Compound & Theory & Remark & Adatom hop rate per path along the easy diffusion direction at 25 °C [s⁻¹] & Adatom hop rate per path along the easy diffusion direction at 100 °C [s⁻¹] & Adatom hop rate per path along the easy diffusion direction at 250 °C [s⁻¹] & Adatom hop rate per path along the easy diffusion direction at 400 °C [s⁻¹] \\
\hline
Ti adatom (single, isolated) on monolayer h-BN & transition-state theory on PBEsol with r2SCAN+rVV10's prefactor & the same calculation in r2SCAN+rVV10 missed its lab check on barriers & 9.9e+07 & 8.8e+08 & 1.1e+10 & 4.2e+10 \\
Si adatom on Nb(110) & transition-state theory on r2SCAN+rVV10 & this method missed its lab check on barriers & 7100 & 420000 & 4.5e+07 & 6e+08 \\
single Mo adatom on Al(111) with Si in a quarter of its top layer & transition-state theory on RPBE with r2SCAN+rVV10's prefactor & not checked against measurements; the adatom is metastable, as it's lower once it enters or rearranges the surface; the added element's arrangement is assumed & 8.6e-13 & 9.3e-08 & 0.051 & 78 \\
Pd adatom on Hf(0001) & transition-state theory on RPBE with PBEsol's prefactor & the same calculation in r2SCAN+rVV10 missed its lab check on barriers; the slab's magnetism may be an artefact & 8.9e+07 & 6.8e+08 & 7e+09 & 2.5e+10 \\